According to HSE06 with spin-orbit coupling where it matters, at 300 K, SrZr2O5 in Pnma has a density-of-states mass of the electrons in HSE06 of 0.91 mₑ.
According to HSE06 with spin-orbit coupling where it matters, at 300 K, SnSe15O32 in Cm (carriers: electrons) has a density-of-states mass of the electrons in HSE06 of 2.26 mₑ.
According to HSE06, ε-Ag2V4O11 in C2/m has a density-of-states mass of the electrons in HSE06 of 3.87 mₑ, a complexity factor of the electrons in HSE06 of 3.4, an electron mass in HSE06, in the lightest direction of 0.67 mₑ, a least vertical distance from the electrons' band to the next, near its edge, in HSE06 of 1.14 eV, an assured complexity factor of the electrons in HSE06 of 3.4 and an assured density-of-states mass of the electrons in HSE06 of 3.87 mₑ.
According to HSE06 with spin-orbit coupling where it matters, at 300 K, orthorhombic calcium hafnate has a density-of-states mass of the electrons in HSE06 of 0.87 mₑ.
At the HSE06 with spin-orbit coupling where it matters, at 300 K level, Ba8Zr3Sb4O24 in I4/mmm shows a density-of-states mass of the electrons in HSE06 of 0.62 mₑ.
According to HSE06 with spin-orbit coupling where it matters, at 300 K, AgPtO2 in P2/m has a density-of-states mass of the electrons in HSE06 of 1.19 mₑ.
According to HSE06 with spin-orbit coupling where it matters, at 300 K, ScGaN2 in Pna21 has a density-of-states mass of the electrons in HSE06 of 2.28 mₑ.
According to HSE06 with spin-orbit coupling where it matters, at 300 K, γ-silicon nitride has a density-of-states mass of the electrons in HSE06 of 0.69 mₑ.